First-principles data

vdW-DF3-opt2 gives MgNaAgSnS4 (I-4, #82) (remark: doubtful) a hole effective mass mh* harmonically averaged over directions of 0.743 m₀. N12 gives VSi2I6 (C2/m, #12) a hole effective mass mh* harmonically averaged over directions of 1.373 m₀ and a maximum site-projected spin moment of 2.557 Bohr magnetons. PBEsol+D3(BJ) gives Cs2NaAlBr6 (Fm-3m, #225) (remark: doubtful) a hole effective mass mh* harmonically averaged over directions of 1.232 m₀. rev-vdW-DF2 predicts that Cs2Na2HfSe3S (P1, #1) has a hole effective mass mh* harmonically averaged over directions of 2.059 m₀. PBEsol gives CdPtH6 (R-3, #148) (remark: doubtful) a hole effective mass mh* harmonically averaged over directions of 0.390 m₀. PBEsol predicts that SrGaAlS4 (P4/nbm) has a hole effective mass mh* harmonically averaged over directions of 0.871 m₀, an isotropic shear modulus μ (Hill approximation) of 23.83 GPa, a Hill Young's modulus EH of 59.31 GPa, a C11 of 63.99 GPa and a C12 of 20.62 GPa. mBEEF predicts that LaAlSeS (Pm, #6) (remark: doubtful) has a hole effective mass mh* harmonically averaged over directions of 1.167 m₀. TASK predicts that BeCdSi2P4 (I-4, #82) has a hole effective mass mh* harmonically averaged over directions of 0.331 m₀. PBEsol predicts that Sc5Al3N8 (R-3m) has a hole effective mass mh* harmonically averaged over directions of 0.449 m₀, an isotropic shear modulus μ (Hill approximation) of 157.8 GPa, a Hill Young's modulus EH of 384.4 GPa, a C11 of 456.6 GPa and a C12 of 125.7 GPa. r2SCAN predicts that TiSnPtS6 (R3, #146) has a hole effective mass mh* harmonically averaged over directions of 1.034 m₀. LAK predicts that LiBSnO4 (I-4, #82) (remark: doubtful) has a hole effective mass mh* harmonically averaged over directions of 2.779 m₀. AM05 predicts that RbKSb2F8 (C2, #5) (remark: doubtful) has a hole effective mass mh* harmonically averaged over directions of 4.981 m₀. PBEsol gives ZnSiN2 (R-3m, #166) (+2.4% uniaxial strain along [0001], other dimensions held) a hole effective mass mh* harmonically averaged over directions of 0.663 m₀, a ΔE vs. the undeformed cell of 7.228 meV per atom and a uniaxial stress (tension positive) of 11.30 GPa. LDA gives Zn2Ga3AlO8 (R-3m, #166) a hole effective mass mh* harmonically averaged over directions of 1.845 m₀. r2SCAN+D3(BJ) predicts that Ca2SCl2 (P-3m1, #164) (remark: doubtful) has a hole effective mass mh* harmonically averaged over directions of 1.026 m₀. WC predicts that MgYNS (P4/mmm, #123) has a hole effective mass mh* harmonically averaged over directions of 0.334 m₀. r2SCAN gives Mg3Hg2Se3Te2 (Cm, #8) a hole effective mass mh* harmonically averaged over directions of 0.454 m₀, an isotropic shear modulus μ (Hill approximation) of 15.05 GPa, a Hill Young's modulus EH of 40.55 GPa, a νH of 0.347 and an aggregate compressional wave velocity VP of 3.467 km/s. PBEsol gives Cs2TiSe3 (Cmcm, #63) (remark: doubtful) a hole effective mass mh* harmonically averaged over directions of 0.420 m₀. WC predicts that B2NP (Pmc21, #26) has a hole effective mass mh* harmonically averaged over directions of 0.294 m₀. LDA gives Mg2Cd3S4Te (R3m, #160) (remark: doubtful: the gap is so narrow that the bands may be inverted) a hole effective mass mh* harmonically averaged over directions of 0.373 m₀. PBEsol gives Ca3Zn3BiSb2H3 (R3) a hole effective mass mh* harmonically averaged over directions of 0.151 m₀, an isotropic shear modulus μ (Hill approximation) of 30.67 GPa, a Hill Young's modulus EH of 76.22 GPa, an ω_max(Γ) of the simulation cell of 1345 cm-1, an energy of mixing ΔE_mix (reference states: CaZnSbH and CaZnBiH, both in space group P3m1) of 1.001 meV per atom and a νH of 0.242. r2SCAN gives SrCaI3Br (C2/m, #12) a hole effective mass mh* harmonically averaged over directions of 0.915 m₀. TASK predicts that Na2YSbSe4 (P2/m, #10) has a hole effective mass mh* harmonically averaged over directions of 0.490 m₀. optB86b-vdW+U predicts that MgHfSiO5 (C2/c, #15) (remark: doubtful) has a hole effective mass mh* harmonically averaged over directions of 3.021 m₀. r2SCAN gives Li2PbSe3 (Imm2) (remark: doubtful: two programs disagree under PBEsol) a hole effective mass mh* harmonically averaged over directions of 0.598 m₀. r2SCAN predicts that MgHgZn2Te4 (R3m, #160) has a hole effective mass mh* harmonically averaged over directions of 0.249 m₀. LDA gives CsRbHOI (Cm, #8) (remark: doubtful) a hole effective mass mh* harmonically averaged over directions of 2.981 m₀. TASK gives Sr6As3P (Cm) a hole effective mass mh* harmonically averaged over directions of 0.514 m₀. r2SCAN predicts that MgY2SiN4 (I-42m, #121) has a hole effective mass mh* harmonically averaged over directions of 1.556 m₀. r2SCAN predicts that Cu2ScAlCl8 (C2, #5) (remark: doubtful) has a hole effective mass mh* harmonically averaged over directions of 7.315 m₀. r2SCAN gives CsAcSSe (R3m, #160) (remark: doubtful) a hole effective mass mh* harmonically averaged over directions of 0.999 m₀. AK13 gives SrCaMgS3 (C2/c) a hole effective mass mh* harmonically averaged over directions of 0.803 m₀.